Simulation summary

| formula | space group | functional | remark | mixing enthalpy with respect to P4/nmm SnO and P4/nmm CuO [meV per atom] |
|---|---|---|---|---|
| tetragonal CuSn3O4 | #107 | MACE-MPA-0 (machine-learned potential) | doubtful: it includes the strain energy of another functional's geometry | -5.791 |
| tetragonal CuSnO2 | #99 | r²SCAN+D3(BJ) | doubtful: the cell and its end members may not have kept one structure | 58.92 |
| Cu3SnO4 | I4mm | r²SCAN+D3(BJ) | doubtful: the cell and its end members may not have kept one structure | 34.68 |